Within DFT-PBEsol, Cu3Ge surface alloy on Cu(111), confined to the top layer (remark: the added element's arrangement is assumed) is found to have a workfunction of 4.80 eV.

The (320) surface plane of cubic W [Im-3m] (vicinal to (110), no surface reconstruction) was studied in RPBE on rescaled PBEsol geometries (remark: not checked against measurements), where its workfunction equals 4.35 eV. As measured, it has a work function of 4.4 eV ((320) face).

Within optB88-vdW//rev-vdW-DF2, the (10-10) surface of Ti5Si3 [P63/mcm] (outer planes as cut: Ti2/Ti2Si2/Ti2/Ti2 at depths of 0.0/1.6/3.2/3.8 Å) (remark: not checked against measurements) is found to have a workfunction of 4.06 eV. As measured, Ti5Si3 (P63/mcm) has a work function of 3.71 eV.

The (110) surface of RuAl [Pm-3m] (unreconstructed) was studied in LDA on rescaled PBEsol geometries (remark: not checked against measurements), where its workfunction equals 4.99 eV.

Within RPBE, Nb (110) is found to have a workfunction of 4.35 eV.

The (213) surface plane of tetragonal Al3 Ta1 [I4/mmm] (outer planes as cut: Al/Al/Al/Ta at depths of 0.0/0.4/0.7/1.1 Å, axes: 3.8 × 3.8 × 8.6 Å) was studied in rev-vdW-DF2 (remark: not checked against measurements), where its workfunction equals 4.47 eV. Experimentally, Al3 Ta1 (phase not stated) has a work function of 3 eV (1500 K, approximate).

Within optB88-vdW//rev-vdW-DF2, the (101) surface of MoSi2 [I4/mmm] (outer planes as cut: Si/Mo/Si/Si at depths of 0.0/1.0/2.0/3.0 Å, axes: 3.2 × 3.2 × 7.9 Å) (remark: not checked against measurements) is found to have a workfunction of 5.16 eV. Experiment gives MoSi2 (I4/mmm) a work function of 4.5 eV (approximate mid-value of reported values).

Cleavage fracture on a (0001) plane decorated with As_Co substitutional defects in hexagonal Co [P6_3/mmc] (Γ_As = 4.78 nm⁻² (1 per 4 primitive 2D cells), cell charge q = 0, cut between atomic planes spaced by 1.98 Å, post-cleavage state with As on the geometry-optimized surface) was studied in DFT-PBEsol, where its workfunction (of the face with As) equals 4.67 eV.